Simulation summary

Crystal	Space group	Theory	K<sub>0</sub> [GPa]
Ba<sub>3</sub>V<sub>4</sub>O<sub>13</sub>	C2/c, #15	r2SCAN+U	45
Li<sub>2</sub>SrRh	Pmmn, #59	DFT-r2SCAN	36
Gd<sub>2</sub>CoAl<sub>4</sub>Ge<sub>2</sub>	I4/mmm, #139	DFT-r2SCAN	97
Zr6NiGa2	P-62m	r2SCAN+rVV10	115